Computed values

With r2SCAN meta-GGA, we obtain for the P<sub>Si</sub>-N<sub>O</sub> associate in quartz (silicon(IV) oxide) [P3<sub>2</sub>21, no. 154] (charge +1, C1 symmetry, atom: the defect's N, with 1 P and 1 Si as neighbours) a highest local vibrational mode (LVM) frequency with only this atom allowed to move of 998 1/cm, a ν̃_E (intermediate-stiffness axis, all other atoms fixed) of 450 1/cm and a lowest vibrational wavenumber from the single-atom partial Hessian (all other atoms frozen) of 360 1/cm.